(100) Ba3Ga3N5 surface (space group C2/c, #15) by DFT-r2SCAN → ionisation energy 2.0 eV
(001) Rb2MoO4 surface (space group Pnma, #62) by r²SCAN+rVV10 → ionisation energy 5.8 eV
(111) La3BiO6 surface (space group Ibca, #73) by DFT-r2SCAN → ionisation energy 4.8 eV
(210) LiLa8Ag7O16 surface (space group P-1, #2) by DFT-r2SCAN → ionisation energy 4.8 eV
(11-20) LiNbO3-type ZnSnO3 surface (space group R3c, #161) by DFT-r2SCAN → ionisation energy 7.2 eV
(111) Ca3N2 surface (space group Ia-3, #206) by DFT-r2SCAN → ionisation energy 2.4 eV
(11-2) orthorhombic YNiO3 surface by DFT-r2SCAN → ionisation energy 6.0 eV
(010) CsZnInSe3 surface (space group Cmcm, #63) by r²SCAN+rVV10 → ionisation energy 2.9 eV
ZnPdPt2O6 (space group Cmmm), (021) surface by DFT-r2SCAN → ionisation energy 6.2 eV
(110) cubic carnegieite NaAlSiO4 surface by r²SCAN+rVV10 → ionisation energy 5.9 eV
(120) GaAlN2 surface (space group Pna2_1, #33) by r²SCAN+rVV10 → ionisation energy 5.9 eV
(10-14) calcite-type MnCO3 surface by r²SCAN+U+rVV10 → ionisation energy 6.1 eV
(11-20) Cs6OBr4 surface (space group R-3c, #167) by r²SCAN+rVV10 → ionisation energy 3.5 eV
(101) V2Mo2O11 surface (space group P2_1/m, #11) by r²SCAN+U → ionisation energy 8.6 eV
(100) ZrSnO4 surface (space group Cmmm, #65) by DFT-r2SCAN → ionisation energy 7.7 eV
(0001) AlTe surface (space group P6_3/mmc, #194) by r²SCAN+rVV10 → ionisation energy 5.2 eV